First-principles data

Q: What does finite-field PBEsol give for those unreacted O-H bonds that were held in place (13 per cell) around the step O-H* + MoOCl4 → O-MoOCl3* + HCl on hydroxylated α-Al2O3(0001), with 15.3 bridging OH per nm² (1.4 nm² cell) (remark: not checked against measurements; the product may have lower forms; each bond is taken as a local mode)?
A: The summed infrared intensity of their stretches (after the step, field normal to the surface) is 98 km/mol.

Q: What does PBE0-D3(BJ)/SMD//B3LYP-D4 give for the aqueous cleavage of the Si-O bond of Si(OH)2-O in the ring Si(OH)2O(SiH2O)3 (a cluster model of SiO2) by HF with H3PO4 (associative route in 1 M pre-associated etchant with 3 extra explicit solvent waters) (remark: this method missed its lab check)?
A: The Gibbs energy of the reactant complex relative to the separated reactants (25 °C) is 13.8 kJ/mol, the Gibbs energy of the first transition state relative to the separated reactants (Si-F forms and H transfer, 25 °C) is 59.9 kJ/mol, the Gibbs energy of the intermediate relative to the separated reactants (adduct, 25 °C) is 44.4 kJ/mol and the Gibbs energy of the product complex relative to the separated reactants (25 °C) is 7.5 kJ/mol.

Task: estimate the r²SCAN+rVV10 result for the reaction Si2H6 → SiH3* + SiH3* (dissociative adsorption) on clean Al(111) (slab model with a 1.10 nm² lateral cell) (remark: other bonds change too).
Answer: zero-point correction to the reaction energy (from the separated reactants to the product) -0.04 eV

Q: What does LC-ωPBE-D3(BJ)/SMD//B3LYP-D4 give for the aqueous reaction H2O2 + Zn(OH)(SH)(H2O)2 → H2O + Zn(OH)(OSH)(H2O)2 (undissociated molecules at 1 mol/L in pure water, no explicit solvent) (remark: checked against only a few measurements)?
A: The Gibbs energy of reaction at 25 °C is -152.7 kJ/mol.